Q: What does a mean-field microkinetic model on r2SCAN+rVV10//rev-vdW-DF2 (worse than guessing on published processes) give for thermal ALD of W on W(110) from W(CH3)6, then chd (doses: 10 Pa for 2 s then 100 Pa for 10 s, with 5 s purges, chd: 1,3-cyclohexadiene) (remark: this model missed its lab check; the model has no sink for the precursor's carbon, so any that stays limits growth; saturation is unsure, as dense layers rebuild the surface; no growth of W, with solid C favoured; that may be false, as this functional puts deposition too far uphill)?
A: The net W growth per cycle (100 °C) is 0.00 atoms/nm², the net W growth per cycle (200 °C) is 0.00 atoms/nm², the net W growth per cycle (300 °C) is 0.00 atoms/nm² and the net W growth per cycle (400 °C) is 0.00 atoms/nm².